With rSCAN, we obtain for rock-salt HfN ((001) in-plane biaxial strain of +0.5%) a DOS within ~0.2 eV of EF of 0.287 states/eV per atom and a mean Fermi speed of 11.35 10⁵ m/s.
With LDA, we obtain for NbVN2 (space group Pmm2) (+2.25% biaxial strain in the (001) plane) a DOS within ~0.2 eV of EF of 0.133 states/eV per atom.
Calculations on trigonal AgLiCu2Te2 (space group P-3m1, #164) with PBEsol yield a DOS within ~0.2 eV of EF of 0.103 states/eV per atom.
Calculations on η-Cu2In with revPBE yield a DOS within ~0.2 eV of EF of 0.180 states/eV per atom.
With PBEsol, we obtain for tetragonal InBP2 (space group P-4m2, #115) ((001) in-plane biaxial strain of +4.5%) a DOS within ~0.2 eV of EF of 0.104 states/eV per atom, a ΔE vs. the undeformed cell of 33.49 meV per atom and an average in-plane stress (tensile positive) of 6.528 GPa.
Calculations on C15 CaPd2 with PBEsol yield a DOS within ~0.2 eV of EF of 0.572 states/eV per atom.
Calculations on monoclinic CoNi3Cu2Sn2 (space group Pm, #6) (+2.4% (010) biaxial strain, out-of-plane dimension fixed) with PBEsol yield a DOS within ~0.2 eV of EF of 0.767 states/eV per atom, a spin polarisation near the Fermi level of -20.06 %, a ΔE vs. the undeformed cell of 15.64 meV per atom and an average in-plane stress (tensile positive) of 7.721 GPa.
With PBEsol, we obtain for C15 TiCo2 (space group Fd-3m) a DOS within ~0.2 eV of EF of 1.359 states/eV per atom.
Calculations on trigonal InAuSb2 (space group P3m1, #156) with SCAN yield a DOS within ~0.2 eV of EF of 0.514 states/eV per atom and a mean Fermi speed of 6.770 10⁵ m/s.
With PBEsol, we obtain for an atomically thin sheet of MoTe2 (biaxial strain ε∥ = +3%) (remark: doubtful) a DOS within ~0.2 eV of EF of 0.263 states/eV per atom.
With WC, we obtain for cubic VZn3 (space group Pm-3m, #221) a DOS within ~0.2 eV of EF of 0.454 states/eV per atom and a mean Fermi speed of 3.837 10⁵ m/s.
With PBE, we obtain for hexagonal CrNbS4 (space group P-6m2, #187) ((0001) in-plane biaxial strain of +0.5%) (remark: doubtful) a DOS within ~0.2 eV of EF of 0.498 states/eV per atom.
Calculations on cubic ZrIr4Ga (space group F-43m, #216) with r²SCAN yield a DOS within ~0.2 eV of EF of 0.905 states/eV per atom.
With PBE, we obtain for orthorhombic SrHf7 (space group Pmm2, #25) ((001) in-plane biaxial strain of +2.25%) a DOS within ~0.2 eV of EF of 0.903 states/eV per atom, a ΔE vs. the undeformed cell of 12.35 meV per atom and an average in-plane stress (tensile positive) of 3.499 GPa.
With PBEsol, we obtain for monoclinic Ni2GeSi (space group P21/m, #11) a DOS within ~0.2 eV of EF of 0.291 states/eV per atom.
With PBE, we obtain for RuNiAl2 (space group P4/mmm) (-1.6% biaxial strain in the (001) plane) a DOS within ~0.2 eV of EF of 0.354 states/eV per atom, a mean Fermi speed of 5.315 10⁵ m/s, a ΔE vs. the undeformed cell of 6.821 meV per atom and an average in-plane stress (tensile positive) of -5.324 GPa.